compound; space group; system; theory; result
Tm(SO4)(OH); #14; at 300 K; DFT (r2SCAN); "lattice thermal conductivity (a) 1.9 W/(m K); lattice thermal conductivity (b) 1.6 W/(m K); lattice thermal conductivity (c) 2.0 W/(m K)"
HfFeRuSn; #216; at 600 K; DFT (r2SCAN); "lattice thermal conductivity 8.8 W/(m K); isotopically pure lattice thermal conductivity 9.2 W/(m K); lattice thermal conductivity in 100 nm grains 6.7 W/(m K); lattice thermal diffusivity 3.4 mm²/s; isochoric heat capacity 2.59 MJ/(m³ K); heat capacity weighted anharmonic linewidth percent of frequency 0.77"
LiCaVO4; Cmcm; at 300 K; DFT (r2SCAN); "lattice thermal conductivity (a) 6.0 W/(m K); lattice thermal conductivity (b) 4.4 W/(m K); lattice thermal conductivity (c) 5.7 W/(m K)"
Al2GeO5; #63; at 600 K; DFT (r2SCAN); "lattice thermal conductivity 5.4 W/(m K); isotopically pure lattice thermal conductivity 5.4 W/(m K); lattice thermal conductivity in 100 nm grains 4.1 W/(m K); lattice thermal diffusivity 1.4 mm²/s; isochoric heat capacity 3.73 MJ/(m³ K); heat capacity weighted anharmonic linewidth percent of frequency 7.1"
V3O7; #59; at 300 K; r2SCAN+U+rVV10; "lattice thermal conductivity 7.4 W/(m K); isotopically pure lattice thermal conductivity 7.5 W/(m K); lattice thermal conductivity in 100 nm grains 5.1 W/(m K); lattice thermal diffusivity 3.1 mm²/s; isochoric heat capacity 2.44 MJ/(m³ K); heat capacity weighted anharmonic linewidth percent of frequency 1.8"
tantalite-(Mn) (MnTa2O6); -; at 600 K; r2SCAN+U; "lattice thermal conductivity 3.0 W/(m K); isotopically pure lattice thermal conductivity 3.0 W/(m K); lattice thermal conductivity in 100 nm grains 2.5 W/(m K); lattice thermal diffusivity 0.93 mm²/s; isochoric heat capacity 3.22 MJ/(m³ K); heat capacity weighted anharmonic linewidth percent of frequency 3.7"
MnSc2Se2S2; #8; at 600 K; DFT (r2SCAN); "lattice thermal conductivity (a) 1.0 W/(m K); lattice thermal conductivity (b) 1.9 W/(m K); lattice thermal conductivity (c) 1.2 W/(m K)"
M-NdTaO4; -; at 300 K; DFT (r2SCAN); "lattice thermal conductivity (a) 4.8 W/(m K); lattice thermal conductivity (b) 3.5 W/(m K); lattice thermal conductivity (c) 5.2 W/(m K)"
SrCa4(PO4)3F; P63; at 300 K; DFT (r2SCAN); "lattice thermal conductivity 1.5 W/(m K); isotopically pure lattice thermal conductivity 1.5 W/(m K); lattice thermal conductivity in 100 nm grains 1.4 W/(m K); lattice thermal diffusivity 0.65 mm²/s; isochoric heat capacity 2.29 MJ/(m³ K); heat capacity weighted anharmonic linewidth percent of frequency 3.5"
Y6RuO12; #148; at 300 K; DFT (r2SCAN); "lattice thermal conductivity (a) 3.1 W/(m K); lattice thermal conductivity (b) 3.1 W/(m K); lattice thermal conductivity (c) 3.8 W/(m K)"
GaNbO4; #12; at 300 K; DFT (r2SCAN); "lattice thermal conductivity (a) 7.7 W/(m K); lattice thermal conductivity (b) 11 W/(m K); lattice thermal conductivity (c) 8.7 W/(m K)"
Ta4Rh5Sb5; #82; at 600 K; DFT (r2SCAN); "lattice thermal conductivity (a) 5.7 W/(m K); lattice thermal conductivity (b) 5.7 W/(m K); lattice thermal conductivity (c) 5.9 W/(m K)"
Pt2AuS4; #10; at 300 K; DFT (r2SCAN); "lattice thermal conductivity 1.5 W/(m K); isotopically pure lattice thermal conductivity 1.5 W/(m K); lattice thermal conductivity in 100 nm grains 1.3 W/(m K); lattice thermal diffusivity 0.79 mm²/s; isochoric heat capacity 1.92 MJ/(m³ K); heat capacity weighted anharmonic linewidth percent of frequency 5.2"
BaCr2(P2O7)2; #2; at 600 K; r2SCAN+U; "lattice thermal conductivity (a) 2.5 W/(m K); lattice thermal conductivity (b) 2.4 W/(m K); lattice thermal conductivity (c) 2.5 W/(m K)"
hexagonal Pm2O3; -; at 600 K; DFT (r2SCAN); "lattice thermal conductivity 2.8 W/(m K); isotopically pure lattice thermal conductivity 2.8 W/(m K); lattice thermal conductivity in 100 nm grains 2.4 W/(m K); lattice thermal diffusivity 1.1 mm²/s; isochoric heat capacity 2.62 MJ/(m³ K); heat capacity weighted anharmonic linewidth percent of frequency 6.8"
LuCu2O4; C2/c; at 300 K; DFT (r2SCAN); "lattice thermal conductivity (a) 14 W/(m K); lattice thermal conductivity (b) 14 W/(m K); lattice thermal conductivity (c) 15 W/(m K)"